PET-MAD (a learned potential) run on B hopping along O-Si⁴⁺-O at a Si(111)/SiO2 interface, model A (around 6: Si-O-Si 130° and 120°) finished: formation energy relative to the atom in crystalline Si = 2.71 eV, energy change in the hop = 0.194 eV
PET-MAD (a learned potential) run on O hopping along Si⁰-Si³⁺-NH(for O) at a Si(001)/SiO2 interface, model B (entry 54: Si-Si 2.34 Å, Si-O-Si 153°) at +2.0% strain finished: formation energy relative to the atom in crystalline Si = -1.05 eV, energy change in the hop = 3.71 eV
PET-MAD (a learned potential) run on Ga hopping along Si²⁺-O-Si³⁺ at a Si(001)/SiO2 interface, model B (across 19: Si-O-Si 148°) at -1.2% strain finished: formation energy relative to the atom in crystalline Si = 4.08 eV, energy change in the hop = 0.949 eV
PET-MAD (a learned potential) run on Si hopping along Si²⁺-O-Si³⁺ at a Si(001)/SiO2 interface, model A (across 20: Si-O-Si 147°) finished: formation energy relative to the atom in crystalline Si = 3.12 eV, energy change in the hop = 0.917 eV
r2SCAN (CP2K, relaxed, test path: True) run on Ge diffusion along the Si⁴⁺-O-Si⁴⁺ linkage in amorphous SiO₂ (model E, site 31, Si-O-Si angle of 133°) finished: formation energy relative to the atom in crystalline Si = 3.68 eV, migration barrier = 0.476 eV
HSE06 (VASP, on relaxed structures) run on rubidium diffusion via Si⁰–Si²⁺–O in Si(001)/SiO₂ interface model A (entry 12, d(Si–Si) = 2.33 Å, ∠Si–O–Si = 138°) finished: formation energy relative to the atom in crystalline Si = -3.36 eV, migration barrier = 0.0708 eV
PET-MAD (a learned potential) run on carbon jump along Si(1+)-Si(1+)-O in model A of the SiO₂/Si(110) interface (entry 30: Si-Si distance 2.36 Å, Si-O-Si angle 143°) with an applied strain of +4.0% finished: formation energy relative to the atom in crystalline Si = 1.74 eV, energy change in the hop = 1.75 eV
PET-MAD (a learned potential) run on hydrogen diffusion via O-Si⁴⁺-O around site 21 in thick, rough SiO₂/Si(001) interface model A strained by -1.5% (Si-O-Si bond angles of 136° and 142°) finished: formation energy relative to the atom in crystalline Si = -0.0806 eV, migration barrier = 1.23 eV